DFT results

We ran r2SCAN on a sheet of SnPbO2 (P4/nmm) (4 layers) and found that its E$_{vac}$ − E$_{VBM}$ is 4.94 eV. We ran PBEsol on the (110) surface of FeCoPt2 (Pmmm) (8.8 Å film) and found that its electronic DOS in a window of about ±0.2 eV centered on the Fermi energy is 0.992 states/eV per atom, its spin polarisation of the electronic states near the Fermi level is -55.82 % and its largest on-site spin moment is 3.095 μB. We ran PET-OMat-S (machine-learned potential) on a neutral Ti vacancy (next to 3 C and 3 N) in Hf2Ti2CN3 (R3m) (32-atom cell, from the pure elements) and found that its E$_{f}$ is 4.92 eV. When the (100) surface of SnCd2F6 (I4/mmm) (5.9 Å film) is calculated with HSE06@PBE, the calculated minimum vertical band gap is 3.525 eV. We ran PBE on the (100) surface of TiNbGe$_{2}$Si$_{2}$ (C2, #5) (film 6.4 angstroms in thickness) and found that its electron work function is 4.20 eV. When boron nitride (F-43m, #216) is calculated with r2SCAN, the K$_{0}$ is 392 GPa. In experiments on it, the bulk modulus is 400 GPa (zinc blende, 300 K). We ran HSE06@PBE on the (11-20) surface of SiGe$_{3}$ (R3m, #160) (6.0 Å thick hydrogen-passivated film) and found that its calculated minimum vertical band gap is 2.102 eV. We ran LDA on a sheet of β-hafnium nitride iodide (layer number N = 1) and found that its E$_{vac}$ − E$_{VBM}$ is 5.22 eV. We ran HSE06@PBE on the (100) surface of β-gallium oxide (film 6.0 angstroms in thickness) and found that its calculated bandgap energy is 3.99 eV. Measurements on bulk Ga2O3 (β, C2/m) find an optical gap of 4.7 eV (single crystal, (100) face, UV transmission). We ran PBE on the (100) surface of Cd$_{3}$Se$_{2}$S (Imm2, #44) (film 4.3 angstroms in thickness) and found that its E$_{vac}$ − E$_{VBM}$ is 5.83 eV. We ran PBE on D022 Ni$_{3}$Nb and found that its length of lattice vector a is 3.638 Å, its c lattice constant is 7.489 Å, its crystallographic density D$_{x}$ is 9.012 g/cm^3, its average nearest-neighbor distance is 2.572 Å and its minimum interatomic distance is 2.572 Å. Experimentally, it has a = 3.624, c = 7.406 Å (γ'' (body-centred tetragonal)). We ran PBEsol on the (11-20) surface of AuCuSnBi (P3m1) (8.9 Å film) (remark: doubtful: it includes the strain energy of another functional's geometry) and found that its γ$_{surf}$ is 0.71 J/m^2. When the (100) surface of Co$_{2}$ZrSi$_{2}$ (I4/mmm, #139) (film 7.4 angstroms in thickness) is calculated with PBE, the electron work function is 4.54 eV. When the (100) surface of ThCr2Si2-type BaPd$_{2}$As$_{2}$ (I4/mmm, #139) (film 4.5 angstroms in thickness) is calculated with PBE, the γ$_{surf}$ is 0.56 J/m^2. When the (010) surface of CeLaAl2Si2 (Imm2) (4.3 Å film) is calculated with PBE, the calculated bandgap energy is 0.00 eV. When chalcopyrite copper aluminum diselenide (I-42d, #122) is calculated with PET-OMAD-S (machine-learned potential), the Hill-averaged shear modulus G$_{H}$ is 26.76 GPa, the VRH Young's modulus is 71.24 GPa, the elastic constant C$_{11}$ is 91.84 GPa, the elastic constant C$_{12}$ is 58.46 GPa, the elastic constant C$_{13}$ is 60.12 GPa and the elastic constant C$_{33}$ is 91.32 GPa. We ran PBE+D3(BJ) on WMoSe$_{2}$Te$_{2}$ (Pmn2$_{1}$, #31) and found that its formation enthalpy is -0.32 eV atom⁻¹. We ran PBE on MoCoSi (F-43m, #216) and found that its largest on-site spin moment is 0.331 μB. We ran HSE06@PBE on a neutral Se vacancy (site 1 of 4) in a sheet of BiSb3Se4Te2 (20-atom cell) and found that its E$_{vac}$ − E$_{VBM}$ is 4.78 eV. We ran BLYP on a (0001) film of GaAlO$_{3}$ (thickness ≈ 9 Å, Sc substituted for the outermost Ga) and found that its E$_{vac}$ − E$_{VBM}$ is 3.60 eV. We ran r2SCAN on chalcopyrite magnesium silicon arsenide (I-42d, #122) and found that its K$_{0}$ is 66 GPa. When Ni at a substitutional site (Ni$_\text{W}$) in tungsten (Im-3m, #229) (substituted fraction x = 1/32) is calculated with SevenNet-l3i5 (machine-learned potential), the substitution energy E$_{sub}$ is 0.78 eV. When Li$_{3}$TlTe$_{2}$Se (P4/mmm, #123) is calculated with PBEsol, the electronic DOS in a window of about ±0.4 eV centered on the Fermi energy is 0.330 states/eV per atom. When the (110) surface of HfZrZn2 (P4mm) (6.5 Å film) is calculated with MACE-MPA-0 (machine-learned potential), the γ$_{surf}$ is 1.36 J/m^2.